Simulation summary

1. amorphous InGaZnO_x (In/Ga/Zn molar ratio 2/1/2), O atom (bonded to 1 In and 2 Zn; to 1 In and 3 Zn without the defect; 2.51 Å from the defect) at an O vacancy holding one H (charge +1; as H on metal; the missing O was bonded to 3 In and 1 Zn; nearest metals Zn at 1.8 Å, In at 2.2 Å, In at 2.4 Å, In at 2.6 Å and In at 3.2 Å): LAK on r²SCAN geometries (remark: such values missed their lab check; a learned potential made the glass) C_Q(¹⁷O) -2.62 MHz
2. second transition state of F⁻ attack on the SiO₂ model cluster Si(OH)F₂-OSiH₃ in aqueous solution (Si–O cleavage pathway), 2 further explicit waters, etchant at 1 mol/L, associative path; at this point: Si-O forms: B3LYP-D4/C-PCM internuclear distance of the scissile Si–O bond to the leaving group 1.679 angstrom, modulus of the imaginary frequency ω_i 52 cm^-1, Si···O distance for the bond being formed 2.518 angstrom, entering group–reaction centre–leaving group angle 176 degrees
3. the reaction Rh(CH3CH(CH2)CH3)F2* → RhF2* + CH3CH(CH2)CH3* on Al/Rh-terminated RhAl(110): r²SCAN+rVV10//rev-vdW-DF2 (remark: the same calculation in rev-vdW-DF2 missed its lab check; no saddle, as the path falls straight to the products) peak energy of the proposed reaction pathway with respect to the adsorbed reactant 0.89 eV
4. Σ65 (810)[001] symmetric tilt grain boundary in fcc Ir: r²SCAN (remark: this method missed its lab check) grain boundary energy 1.886 J m⁻², BFV (boundary free volume per unit area) 0.35 angstrom